Simulation summary

DFT-PBE predicts that the (11-20) surface of MgZnSSe (R3m) (8.1 Å film) has an E_vac − E_VBM of 6.11 eV.